First-principles data

hybrid DFT (HSE06) gives Y3ScO6 [R-3, no. 148] (16 GPa) a lattice constant a of 9.191 Å, a unit-cell edge length c of 10.56 Å, a mass density of 5.256 g/cm^3, a mean nearest-neighbor separation of 2.089 Å, a shortest Sc nearest-neighbour distance of 2.046 Å and a distance from scandium to the furthest atom in its first coordination sphere of 2.081 Å.